Formula; Symmetry; Case; Functional; Remark; Result
Ga3B2NAs4; R3m; -; HISS; -; volume 16.3 Å³ per atom
TiV2SiC4; P3m1; +2.25% [0001] uniaxial strain, lateral dimensions fixed; r²SCAN; without LO-TO splitting; highest zone-center phonon frequency 714 cm⁻¹